Computed values

Within SevenNet-l3i5 (machine-learned potential), Fe<sub>2</sub>MoNSc in P4/mmm, #123 (remark: not the ground state) is found to have an elastic stiffness c44 of 30.89 GPa, a Hill-averaged Poisson ratio of 0.378, a longitudinal sound speed in the polycrystalline material of 5.730 km/s, an aggregate shear-wave velocity V<sub>S</sub> of 2.537 km/s and a Debye temperature (elastic) of 368.9 K.
Within DFT (PBEsol), Au<sub>4</sub>O<sub>3</sub> in I4<sub>1</sub>/amd, #141 is found to have a DOS near E<sub>F</sub> (about ±0.4 eV) of 0.350 states/eV per atom.